formula	symmetry	method	net magnetic moment μ [Bohr magnetons per atom]
orthorhombic Si2Te	No. 63	r2SCAN+D4	0.00